Computed values

Crystal	Space group	System	Theory	Remark	Heat of formation [eV per atom]
Ti₄CdAu	P4/mmm, No. 123	superlattice period 1 + 1	HSE	-	-0.21
ordered Hf₀.₂₅Zr₀.₂₅Ti₀.₅Te₂	P2/m, No. 10	superlattice period 1 + 1	vdW-DF-C09	doubtful: it includes the strain energy of another functional's geometry	-0.78
Mn₂Al₄GaGe	P3̄m1, No. 164	superlattice period 2 + 2	GGA-PBEsol	-	-0.17
Ti₂C	P3̄m1, No. 164	-	RPA@r²SCAN	-	-0.64
ordered Cr₃Sn₀.₅Ge₀.₅	P3̄m1, No. 164	superlattice period 2 + 2	HSE	-	0.92
Hf₄ZnSn	P4/mmm, No. 123	superlattice period 1 + 1	MACE-MPA-0 (machine-learned potential)	-	-0.19
BaSrCaIn₂Sb₄	P2₁/m, No. 11	superlattice period 2 + 2	r²SCAN	-	-0.86
Ta₂WAl	P4/mmm, No. 123	-	MS-B86bl	doubtful: it includes the strain energy of another functional's geometry	-0.11